Simulation summary

Crystal; Space group; Theory; Remark; Result
monoclinic K2Te3Zr; P2_1/c, #14; r2SCAN+rVV10; -; "hole band mass in a direction inclined at 2° to [001] 0.30 m_e; hole eff. mass (b direction) 2.5 m_e; hole mass 2° off the bc-plane normal 5.2 m_e"
orthorhombic PSc2Si; Cmcm, #63; r²SCAN; metallic, and in good metals electrons carry most of the heat; "bulk/shear modulus ratio 1.48; longitudinal elastic wave velocity (vl) 7.57 km/s; transverse speed of sound 4.51 km/s; mean sound speed 4.99 km/s; ΘD 561 K; minimum lattice thermal conductivity 1.3 W m-1 K-1"
monoclinic Ga10GeO20Sr3; C2/m, #12; r²SCAN; -; "average Bader charge of Sr 1.68 e; average Bader charge of Ga 1.95 e; average Bader charge of Ge 2.53 e; average Bader charge of O -1.35 e"
Bi2TeS2; R3m; r2SCAN+rVV10; -; "bulk/shear modulus ratio 1.67; longitudinal elastic wave velocity (vl) 2.97 km/s; transverse speed of sound 1.71 km/s; mean sound speed 1.90 km/s; ΘD 185 K; minimum lattice thermal conductivity 0.38 W m-1 K-1"